Crystal & Symmetry & Case & Method & Remark & Highest-frequency Γ mode without LO–TO splitting [cm^-1] \\
\hline
tin silicide SnSi$_{7}$ & Pmm2, No. 25 & at 1 GPa & r2SCAN & without LO-TO splitting & 510 \\
boron monoselenide (BSe) & R$\bar{3}$m, No. 166 & at 0.5 GPa & r2SCAN+D3(BJ) & without LO-TO splitting & 1047 \\
Ga4PAs2Sb & P-4m2 & - & GFN1-xTB (tight binding) & without LO-TO splitting & 301 \\
MnIn intermetallic & P6/mmm, No. 191 & - & SevenNet-0 (machine-learned potential) & without LO-TO splitting & 242 \\
Re$_{2}$CoZn intermetallic & P4mm, No. 99 & - & PET-OMat-S (machine-learned potential) & without LO-TO splitting & 221 \\
BaAu$_{3}$Ga$_{2}$ intermetallic & P6/mmm, No. 191 & on the lattice of BaPd3Ga2 & MACE-MPA-0 (machine-learned potential) & without LO-TO splitting & 226 \\
C$_{4}$Nb$_{2}$SiTi & P3m1, No. 156 & - & PBEsol & without LO-TO splitting & 703 \\
CGa$_{2}$S & I$\bar{4}$2d, No. 122 & -3.6% biaxial strain in the (100) plane & r2SCAN & without LO-TO splitting & 731 \\
BiGaSSe$_{3}$ & P1, No. 1 & - & PBEsol & without LO-TO splitting & 348 \\
C$_{4}$GeSn$_{5}$ & I$\bar{4}$, No. 82 & - & PBEsol & without LO-TO splitting & 595 \\
magnesium scandium hafnium nitride MgSc$_{2}$HfN$_{4}$ & P2/m, No. 10 & +1% uniaxial strain along [100] & r2SCAN & without LO-TO splitting & 683 \\
AsIn$_{4}$PSb$_{2}$ & Pmm2, No. 25 & +0.5% biaxial strain in the (001) plane & optPBE-vdW & without LO-TO splitting & 262 \\
zirconium manganese oxide Zr$_{3}$MnO & Pm$\bar{3}$m, No. 221 & -2% uniaxial strain along [110] & PBEsol & without LO-TO splitting & 577 \\
Rb2HfCl2I4 & C2/m & -1% uniaxial strain along [100] & r2SCAN & without LO-TO splitting & 293 \\
CGe$_{2}$Si$_{2}$Ta & Imm2, No. 44 & - & PBEsol & without LO-TO splitting & 845 \\
calcium iron silicide CaFe$_{2}$Si$_{2}$ & I4/mmm, No. 139 & +2% uniaxial strain along [100] & PBEsol & without LO-TO splitting & 419 \\
Ta2NbPd & P4/mmm & - & PBEsol & without LO-TO splitting & 226 \\
N$_{2}$TeZr$_{2}$ & P6$_{3}$/mmc, No. 194 & -1% biaxial strain in the (0001) plane & PET-MAD-S 1.6 (machine-learned potential) & without LO-TO splitting & 586 \\
Ni2CuGa3 & P-3m1 & - & HSE06 & without LO-TO splitting & 222 \\
sodium zinc oxide Na$_{2}$ZnO$_{2}$ & R$\bar{3}$m, No. 166 & - & HSE06 & without LO-TO splitting & 438 \\
GaMg$_{2}$N$_{4}$P & Pmn2$_{1}$, No. 31 & -0.8% biaxial strain in the (001) plane & r2SCAN+D3(BJ) & without LO-TO splitting & 950 \\
BaSrAgBi intermetallic & F$\bar{4}$3m, No. 216 & at 6 GPa & GAM & without LO-TO splitting & 123 \\
NiCo2Sn2 & P3m1 & - & PBEsol & without LO-TO splitting & 306 \\
Cl$_{2}$Cs$_{2}$F$_{4}$Te & I4/mmm, No. 139 & - & optB88-vdW & without LO-TO splitting & 470 \\
cobalt tungsten fluoride CoWF$_{6}$ & R$\bar{3}$, No. 148 & - & PET-OMat-S (machine-learned potential) & without LO-TO splitting & 604 \\
nickel arsenide Ni$_{5}$As & Cmmm, No. 65 & - & MACE-MPA-0 (machine-learned potential) & without LO-TO splitting & 246 \\
InGaAsP & P-4m2 & -1.5% uniaxial strain along [001] & PBEsol & without LO-TO splitting & 339 \\
Ir$_{2}$Ni intermetallic & P$\bar{3}$m1, No. 164 & -2% uniaxial strain along [11-20] & MACE-MPA-0 (machine-learned potential) & without LO-TO splitting & 225 \\
BiCd$_{4}$P$_{2}$Rb & R$\bar{3}$m, No. 166 & - & PBEsol & without LO-TO splitting & 261 \\
PS$_{2}$Sc$_{3}$ & Immm, No. 71 & - & SevenNet-l3i5 (machine-learned potential) & without LO-TO splitting & 327 \\
Ga$_{3}$InS$_{2}$Te$_{2}$ & P3m1, No. 156 & - & r2SCAN+D3(BJ) & without LO-TO splitting & 303 \\
LaScTa2O8 & C2 & -1% biaxial strain in the (100) plane & PBEsol & without LO-TO splitting & 797 \\